Calculated properties

1. Si(001) 2x1 (rest of the surface covered with H), reaction Ga(CH3)2* + H* → GaCH3* + CH4(g) (elimination from an adsorbed fragment; the group's CH3 leaves with the other site's H) at the two atoms of one dimer (Ge-Ga(CH3)2 and Ge-H), in-plane supercell area of 2.36 nm²: r2SCAN+rVV10 TS bond length of the new C-H bond 1.48 angstrom, saddle-point distance R(Ga···C) of the bond broken in the reaction 2.17 angstrom, saddle-point distance R(Ge···H) of the bond broken in the reaction 1.93 angstrom, lower limit for the imaginary reaction-coordinate frequency of the activated complex 1216 cm^-1